Calculated properties

InTiS2 (R-3m); DFT-PBEsol; bulk resistivity at room temperature 41 uOhm cm
Ca₄Na (P6₃/mmc, No. 194); DFT (r2SCAN); bulk resistivity at room temperature 10 uOhm cm
CuS (Amm2, No. 38); DFT-PBEsol; bulk resistivity at room temperature 25 uOhm cm
Ba2Hg (I4/mmm); DFT (r2SCAN); bulk resistivity at room temperature 39 uOhm cm
Cu₂InPd₅ (P4/mmm, No. 123); DFT (r2SCAN); bulk resistivity at room temperature 7 uOhm cm
Be₂H₃Ni₆ (P4/mmm, No. 123); DFT (r2SCAN); bulk resistivity at room temperature 8 uOhm cm
Ge₂Ru₂Th (I4/mmm, No. 139); DFT-PBEsol; bulk resistivity at room temperature 23 uOhm cm
InRh₃ (P6₃/mmc, No. 194); DFT (r2SCAN); bulk resistivity at room temperature 19 uOhm cm
CaCoGeH (P4/nmm, No. 129); DFT (r2SCAN); bulk resistivity at room temperature 30 uOhm cm
H₃Li₂Pt₂ (Pmmm, No. 47); DFT (r2SCAN); bulk resistivity at room temperature 3 uOhm cm
Lu₂PtZn (Fm-3m, No. 225); DFT-PBEsol; bulk resistivity at room temperature 23 uOhm cm
BeNi₂Zn (P4/mmm, No. 123); DFT-PBEsol; bulk resistivity at room temperature 4 uOhm cm